Simulation summary

At the r²SCAN ΔSCF on r²SCAN+rVV10 geometries level, a C atom (bonded to H, 2 C and Zr; one of 5 alike) of intact adsorbed ZrCp(NMe2)3 on bare Ge(100), with buckled dimers (p(2×2)) (coverage 0.78 per nm²) (remark: its lab check passed, but had no case like this; less sure, as electrons probably drifted into a level that the hole pulls down) shows an E_B(C 1s) (adsorbate-free surface E_vac = 0, calibrated to one experimental line) of 290.87 eV. According to r2SCAN, N incorporated on the P sublattice neighboring a H interstitial defect (N(P)–Hᵢ) in zinc-blende indium phosphide (F-43m, #216) (charge +1, C3v symmetry, local vibrational mode: the highest of 4, mainly a stretch of N-H) has a change in harmonic wavenumber upon deuteration at the defect's H site of -900.2 cm^-1, a harmonic H/D frequency ratio with the defect's H replaced by D of 1.370 and a Δω_harm (¹⁴N → ¹⁵N at the defect N) of -7.1 cm^-1. According to RPBE at r²SCAN's lattice, Si incorporated on the Y sublattice neighboring a vacant O site (SiY–VO) in cubic yttria (Ia-3, #206) (charge +3, C1 symmetry, local vibrational mode: the 2nd highest of 4) (remark: its lab check passed, but had no case like this) has a wave number within the harmonic approximation of 782 cm^-1. According to HISS, O_i near the SiO₂/4H-SiC(1-100) interface (d = 0.0 Å into 4H-SiC (interface 2), q = +1: 1 C + 1 Si bonded, q = -2: 2 Si bonded) (remark: one site in one model; its rebonding leaves an atom further out short of a bond; its depth differs with its charge; the same calculation in HSE06 missed its lab check) has a U_eff (q = 0) of 3.54 eV. According to BEEF-vdW on rescaled rev-vdW-DF2 geometries, substitutional Sb on the Ti site 1.0 Å below the Si-terminated C49-TiSi₂(021) surface (a < c < b axis convention, Sb leaves the site on relaxation) (remark: the same calculation in rev-vdW-DF2 missed its lab check on pure metals; the real surface would probably be partly covered by its own adatoms; metastable, as the impurity lies lower away from the site) has a substitution energy E_sub with SbH₃ gas minus 3/2 H₂ as the Sb reservoir and solid Ti as the Ti reservoir of 0.97 eV. According to r²SCAN+rVV10, polar orthorhombic (Pca21) ZrO2 with Si on 3.12% of the cation sites and Sn on 3.12% of the cation sites (stress-free, one quasi-random Zr30SiSnO64 cell, uniform polarization reversal through the tetragonal structure) (remark: not checked against measurements) has an energy of the switched state referenced to the as-built state, dopants staying on the same sites of 5.1 meV per formula unit and a c-axis spontaneous polarization, half the polarization change on switching of 41.5 μC/cm². According to rev-vdW-DF2, SiH₄* + I* → SiH₃* + HI* on Si-terminated NbSi₂(10-12) with an I precoverage of 5.2 per nm² (1.53 nm² of surface per periodic cell) (remark: the barrier may be too high, as the path starts above the reactants' lowest state; the layer rearranges into a higher form than its reference, and a lower one may exist) has a length of the breaking Si-H bond in the transition state of 2.32 Å, a length of the forming H-I bond in the transition state of 1.74 Å, a magnitude of the imaginary frequency at the transition state in the rigid-slab approximation of 144 cm^-1, a net atomic Bader charges summed over the adsorbate in the transition state of -0.39 e and a zero-point energy correction to the forward activation energy of -0.04 eV. According to RPBE//rev-vdW-DF2, the reaction Al(CH3)3* → Al(CH3)2* + CH3* on Al-terminated RuAl(100) precovered with 1.9 chd per nm² (1.61 nm² cell, chd: 1,3-cyclohexadiene) (remark: the program warned about an electronic state) has an E_a of the reverse step, with the products adsorbed apart as the reference of 0.69 eV. At the ωB97X-D3(BJ) level, the transition state of the gas-phase protolysis Mo((CH3)3CN)2Cl2 + HCOOH → Mo((CH3)3CN)2(HCOO)Cl + HCl (reaction path with 2S+1 = 1) shows a magnitude of the imaginary vibrational frequency of 103 cm^-1 and a sum of Hirshfeld charges on the atoms of the first reactant of 0.11 e. According to rev-vdW-DF2, the transition state for diffusion of C into the stepped Ru(10-15) surface (1.0 C atoms/nm², between its most stable site up to 2.15 Å deep and that 2.15 to 4.3 Å deep) has a lower frequency of the two C modes orthogonal to the reaction coordinate in a rigid host of 716 cm^-1 and a higher frequency of the two C modes orthogonal to the reaction coordinate in a rigid host of 879 cm^-1. At the r²SCAN-D4//ωB97X-D3(BJ) level, the gas-phase reaction Mo(N(CH3)2)4 + Si(NH2)4 → Mo(N(CH3)2)3(NH2) + Si(NH2)3(N(CH3)2) (second reactant: a molecular model of an amino group; surface modeled: silicon nitride) (remark: not checked against measurements) shows a ΔH_r(T = 298 K) of 26.2 kJ/mol. At the HSE06-D3(BJ)//r²SCAN+rVV10 level, the etch step (*O)3Si(OCH3) + HCl(g) → (*O)2SiCl(OCH3) + *OH (HCl breaking the Si-O back bond) on α-cristobalite SiO₂(101) with 4.9 OCH₃ per nm² (computational cell spanning 1.63 nm² in the surface plane) (remark: r2SCAN+rVV10 missed its lab check on barriers) shows an E_a (from the adsorbed state) of 1.60 eV, a ΔE‡ measured from the separated reactants of 1.22 eV, a reverse barrier of 0.10 eV and a ΔE‡_overall (maximum of E_j − E_i with state j after state i) of 1.60 eV. At the HSE06 on r²SCAN geometries level, a Ga atom (bonded to 4 O; 2.93 Å from the defect) at interstitial H (charge -1; as a hydroxyl; nearest metals Zn at 2.4 Å, Ga at 2.5 Å, Ga at 2.6 Å, Zn at 2.6 Å and Ga at 2.9 Å) in a-GaZnO (Ga:Zn = 1:1) (remark: such values missed their lab check; a learned potential made the glass; metals trap two of the electrons) shows a nuclear quadrupole coupling constant C_Q of ⁷¹Ga of -20.4 MHz. According to optB88-vdW//rev-vdW-DF2, cyclo[CH2CH2CH2CH2CH] adsorbed on Al-terminated NiAl(100) (remark: the same calculation in rev-vdW-DF2 missed its lab check) has a formation energy (reference species: CH₄(g), H₂(g)) of 2.89 eV. According to r2SCAN, Cu substituting for Ni at the coincidence interface of Si-terminated NiSi2(111) with N-terminated TiN(111) (one solute atom per 0.88 nm², matched at 7:12 surface cells, rotated by 10.9°, TiN strained by -2.8% and -2.8%) (remark: not checked against measurements; an idealized interface, with no sites tried inside the TiN; the conductor would break within itself first; the fracture surfaces are metastable) has a fracture-surface segregation energy of a substitutional solute relative to bulk NiSi₂, solute on the NiSi₂ side (negative if bound) of -1.54 eV. According to RPBE//rev-vdW-DF2, the reaction SiH4* → SiH3* + H* on Ru/Si-terminated CsCl-type RuSi(110) precovered with 8.2 Cl per nm² (0.97 nm² cell) (remark: the layer has a lower arrangement that the search missed; the surface itself rearranges; the layer rearranges into a higher form than its reference, and a lower one may exist; the search may have missed a lower arrangement of the layer; any barrier to entering the layer is left out) has a transition-state energy referenced to the vapour-phase reactant of 0.73 eV.